First-principles data

Calculations on V_O defect in the interface region of a-SiO2 on a-InGaZnO4, interface model 2 (1.3 Å into the amorphous InGaZnO4 from interface 2, at a site bonded to 2 In + 1 Zn) with HISS (remark: one site in one model; the glass itself may hold the carrier; a lower structure may be missing; the same calculation in HSE06 missed its lab check) yield a transition level above valence band of amorphous InGaZnO4 (+2/0) of 3.33 eV.

Calculations on an O atom (neighbours Ga at 1.87 Å (which has 4 O), In at 2.04 Å (4 O), In at 2.20 Å (4 O); 2.53 Å from the defect) at an O vacancy (charge 0; the missing O was bonded to 3 In; nearest metals In at 1.8 Å, In at 2.0 Å, In at 2.0 Å, Ga at 3.2 Å and In at 3.6 Å) in amorphous In-Ga oxide (In:Ga = 1:1) (1 eV broadening, energy scale calibrated to ZnO's measured peak) with r²SCAN with a full core hole (remark: not checked against measurements; a learned potential made the glass) yield a peak cross-section of the O K-edge absorption (1st of 3 peaks) of 0.80 Mb, a peak cross-section of the O K-edge absorption (2nd of 3 peaks) of 0.82 Mb and a peak cross-section of the O K-edge absorption (3rd of 3 peaks) of 0.41 Mb.

Calculations on a Ga atom (neighbours O at 1.89, 1.93, 1.98 and 2.18 Å; nearest metal Ga at 2.68 Å; 5.16 Å from the defect) with the most spin in its sphere at an O vacancy holding one H (charge 0; as H on metal; the missing O was bonded to 2 Ga; nearest metals Ga at 1.8 Å, Ga at 2.5 Å, Zn at 2.7 Å, Ga at 2.8 Å and Zn at 3.0 Å) in amorphous InGaZnO_x (In/Ga/Zn molar ratio 1/4/1) with LAK on r²SCAN geometries (remark: not checked against measurements; a learned potential made the glass; the isotropic part lacks core polarization; this form is never the stable one in HSE06) yield an isotropic ⁶⁹Ga hyperfine coupling of 2848 MHz, a principal ⁶⁹Ga hyperfine value (smallest in size) of 2783 MHz, a principal ⁶⁹Ga hyperfine value (middle in size) of 2788 MHz and a principal ⁶⁹Ga hyperfine value (largest in size) of 2972 MHz.

Calculations on the reaction Ru(acac)2(CO)2* → Ru(CH3C(O)CHC(CH2)O)(acac)(CO)2* + H* on Ru(0001) precovered with 5.0 H per nm² (1.59 nm² cell, acac: acetylacetonate) with RPBE//rev-vdW-DF2 (remark: the search may have missed a lower arrangement of the layer; the reactant is unbound in this method, so this means little) yield an activation barrier from the adsorbed reactant of 0.13 eV.

Calculations on polar Pca2₁ HfO2 containing Ca on 3.12% of cation sites together with compensating O-site vacancies on 1.56% of O sites ((111) film at -2% biaxial strain, one quasi-random Hf31CaO63 cell, uniform polarization reversal through the tetragonal structure) with DFT-LDA (remark: the same calculation in r2SCAN+rVV10 missed its lab check; the tetragonal structure is no minimum here, so the path may pass by others; real films switch at far lower fields) yield an intrinsic coercive field from the path's steepest slope (forward) of 13.2 MV/cm and an intrinsic coercive field from the path's steepest slope (backward) of 10.3 MV/cm.

Calculations on a pair of neutral K and Re atoms in vacuum (lowest electronic state found, classical scattering by the repulsive part of the potential, K striking Re at rest, by laboratory energy) with scalar-relativistic r²SCAN (remark: not checked against measurements) yield a nuclear stopping cross section (at 121 eV) of 147 eV Å², a nuclear stopping cross section (at 363 eV) of 275 eV Å², a nuclear stopping cross section (at 1210 eV) of 502 eV Å² and a nuclear stopping cross section (at 3630 eV) of 783 eV Å².

Calculations on the adsorbed product of the step O-HfCl3* + H2O → O-HfCl2(OH)* + HCl (earlier: HfCl4 binds at O-H and loses Cl as HCl) on a-HfO2 (6.7 OH/nm²) (coverage 0.84 per nm²) with r²SCAN on r²SCAN+rVV10 geometries (remark: one small patch, and a learned potential made the glass; the product may have lower forms) yield a shift of the vacuum level by the adsorbate (relative to the adsorbate-free surface) of 1.10 eV.

With one-shot HSE06 on r²SCAN+rVV10 orbitals and geometries, we obtain for a freestanding ZrO2 membrane with (-111) faces and 6 cation layers, derived from the monoclinic P21/c polymorph (bare, doped with 2 Y for Zr and 1 O vacancy per 44 Å² cell, dopants in the second cation layer) (remark: not checked against measurements) a solution energy (taking up bixbyite Y2O3 and giving off monoclinic ZrO2) of 0.438 eV per Y.

With HSE06-D3//r²SCAN+rVV10, we obtain for CF2 on a single free h-BN sheet (coverage 0.74 per nm², intact) (remark: not checked against measurements) an adsorption energy (negative if bound) of -0.13 eV.

With r²SCAN-D4/SMD//B3LYP-D4, we obtain for HF-mediated Si–O bond cleavage of Si(OH)F2-OH in water (3 further explicit waters, etchant at 1 mol/L, associative path) (remark: this method missed its lab check) a Gibbs energy of the reactant complex relative to the separated reactants (25 °C) of 8.1 kJ/mol, a Gibbs energy of the first transition state relative to the separated reactants (Si-F forms and H transfer, 25 °C) of 25.7 kJ/mol, a Gibbs energy of the first intermediate relative to the separated reactants (adduct, 25 °C) of 3.8 kJ/mol, a Gibbs energy of the second transition state relative to the separated reactants (H transfer, 25 °C) of 4.4 kJ/mol, a Gibbs energy of the second intermediate relative to the separated reactants (adduct, 25 °C) of 5.1 kJ/mol and a Gibbs energy of the product complex relative to the separated reactants (25 °C) of -0.7 kJ/mol.

With ωB97M-V//ωB97X-D3(BJ), we obtain for the gas-phase electron-impact dissociative ionization SbHF2 + e⁻ → F⁺ + SbHF + 2e⁻ (remark: not checked against measurements) a thermochemical threshold energy at 0 K of 22.04 eV.

Calculations on HfO2 in the monoclinic P21/c phase, La substituting on 3.12% of cation sites and F on 1.56% of anion sites (stress-free, one quasi-random Hf31LaO63F cell) with DFT-LDA (remark: not checked against measurements) yield a mean optical permittivity of 4.95.

With CCSD(T) with measured sublimation enthalpies, we obtain for rhodium deposition via RhH(CO)4(g) + 2 H2O2(g) → Rh(s) + 4 CO2(g) + 5/2 H2(g) a reaction enthalpy at 298 K of -7.69 eV.

With r²SCAN, we obtain for an O atom (bonded to 2 In and 1 Ga; 2.82 Å from the defect) at an O vacancy holding one H (charge -1; as H on metal; the missing O was bonded to 2 In, 1 Ga and 1 Zn; nearest metals Ga at 1.8 Å, Zn at 1.9 Å, In at 2.3 Å, In at 3.5 Å and In at 3.6 Å) in InGaZnO4 quenched into the amorphous state at 270 K ps⁻¹ (remark: such values missed their lab check; a learned potential made the glass; metals trap two of the electrons, and in HSE06 such forms are almost never as stable as charge +1; includes a lasting rearrangement of the glass) a quadrupole coupling C_Q of ¹⁷O of 5.62 MHz and a field-gradient asymmetry η of 0.48.

Calculations on a lanthanum-for-silicon substitution (LaSi) in 3C-silicon carbide (charge -1, no free-carrier scattering, 1e20 defects/cm³) with PBEsol (partly with r²SCAN force constants) + T-matrix and Boltzmann transport (remark: the same calculation in r2SCAN missed its lab check on dopants that give free carriers; may not be converged in the phonon mesh; from a small supercell, whose images affect the defect strongly) yield a lattice thermal conductivity at 300 K (with only the defect's mass change) of 183 W/(m K).

With HSE06 on r²SCAN geometries, we obtain for an O atom (bonded to 3 Ga; 2.87 Å from the defect) at an O vacancy (charge +2; the missing O was bonded to 1 In, 2 Ga and 1 Zn; nearest metals Ga at 1.9 Å, Ga at 2.2 Å, Zn at 2.3 Å, In at 2.7 Å and Ga at 3.0 Å) in amorphous InGaZnO_x (In/Ga/Zn molar ratio 2/3/1) (remark: such values missed their lab check; a learned potential made the glass) a quadrupole coupling C_Q of ¹⁷O of 5.75 MHz.

With HSE06 on r²SCAN geometries, we obtain for an In atom (bonded to 6 O; to 5 O without the defect; 2.55 Å from the defect) at interstitial H (charge -1; as a hydroxyl; nearest metals Zn at 2.2 Å, Zn at 2.4 Å, In at 2.6 Å, In at 2.6 Å and In at 2.7 Å) in amorphous InZnO_x (In/Zn = 1/1) (remark: such values missed their lab check, which had only other elements; a learned potential made the glass; metals trap two of the electrons, and in HSE06 such forms are almost never as stable as charge +1; includes a lasting rearrangement of the glass; the sign means little, as η is near 1) a quadrupole coupling C_Q of ¹¹⁵In of 134 MHz.

With ωB97M-V//r²SCAN+rVV10, we obtain for the reaction Ni* + 2 Cl* + CO(g) → Ni vacancy + NiCl2(CO)(g) at a top Ni atom (originally bonded to 5 Cl) on NiCl2(10-14) (1.44 nm² cell) (remark: not checked against measurements; another spin state is close in energy) an overall reaction energy per atom removed of 3.07 eV.

Calculations on the reaction 3 Ir(CH2CHCH2)(CO)3(g) + 10 SiH3Cl(g) → Ir3Si5(s) + 3 CH3CHCH2(g) + 5 SiCl2(g) + 9 CO(g) + 27/2 H2(g) with ωB97M(2) with measured sublimation enthalpies and rev-vdW-DF2's formation energy of the solid (remark: the same calculation in ωB97M-V missed its lab check) yield a reaction enthalpy at 298 K of 5.71 eV.

With LAK on r²SCAN geometries, we obtain for a Ga atom (bonded to 4 O; 2.90 Å from the defect) at interstitial H (charge +1; as a hydroxyl; nearest metals In at 2.7 Å, Ga at 2.9 Å, In at 2.9 Å, Ga at 3.2 Å and Ga at 3.3 Å) in amorphous In-Ga-Zn oxide (In:Ga:Zn = 1:2:1) (remark: such values missed their lab check; a learned potential made the glass; includes a lasting rearrangement of the glass; the sign means little, as η is near 1) a quadrupole coupling C_Q of ⁷¹Ga of 8.7 MHz.

Calculations on the gas-phase dissociation CH2ClBr → CH2Cl + Br with PBE0-D3(BJ)//ωB97X-D3(BJ) (remark: not checked against measurements) yield a bond dissociation energy at 0 K of 2.67 eV.

Calculations on the reaction Ir(C2H4)2(acac)* + O* → Ir(CH3C(O)CC(CH3)O)(C2H4)2* + OH* on Ir(111) (acac: acetylacetonate) with RPBE//rev-vdW-DF2 (remark: this method puts whole depositions too far uphill) yield a reaction energy (each species adsorbed separately) of -0.29 eV.

With r²SCAN+rVV10, we obtain for a polar o-phase (Pca21) ZrO2 (101) film with 8 layers of metal ions and vacuum on both sides (polar axis c, with 1 × (F⁻ added on the positive face and H⁺ added on the negative face) per 37 Å² cell) (remark: not checked against measurements) a mean bond length of F bound to 2 cations (at the polarization's positive face) of 2.25 Å, a mean Bader charge of F bound to 2 cations (at the polarization's positive face) of -0.78 e, a mean bond length of O bound to 2 cations (at the polarization's positive face) of 2.03 Å, a mean Bader charge of O bound to 2 cations (at the polarization's positive face) of -1.27 e, a mean bond length of O bound to 3 cations (at the polarization's positive face) of 2.17 Å and a mean Bader charge of O bound to 3 cations (at the polarization's positive face) of -1.32 e.

Calculations on an iridium-for-tantalum substitution (IrTa) in B-tantalum pentoxide with DD-RSH-CAM yield a distance from the Ir atom to its nearest neighbour, O (charge +3) of 1.78 Å, a displacement of the Ir atom from the lattice site (charge +3) of 0.15 Å, a distance from the Ir atom to its nearest neighbour, O (charge +2) of 1.78 Å, a displacement of the Ir atom from the lattice site (charge +2) of 0.20 Å, a distance from the Ir atom to its nearest neighbour, O (charge +1) of 1.77 Å and a displacement of the Ir atom from the lattice site (charge +1) of 0.13 Å.